Mo-for-Al substitution at the (211) twin boundary in θ-CuAl2, solute coverage of 2.71 nm⁻²
functional: r²SCAN
remark: may include another fault beside the boundary
shortest Mo–Al interatomic distance: 2.60 Å
shortest Mo–Cu interatomic distance: 2.75 Å
normal expansion relative to the clean grain boundary: 0.00 Å